Computed values

According to DD-PBE0 on HSE06 geometries, Al on Sn's site next to Nb on Sn's site in rutile SnO2 [P42/mnm] (charge +1, spin 1/2, about Cs symmetry, nucleus: Sn with 6 O at 2.03 to 2.25 Å, 2.25 Å from the atom with the most spin) (remark: the isotropic part lacks core polarization) has a ¹¹⁹Sn isotropic hyperfine parameter of 82.0 MHz and an anisotropic ¹¹⁹Sn hyperfine coupling constant b (A∥ = a + 2b) of 5.55 MHz.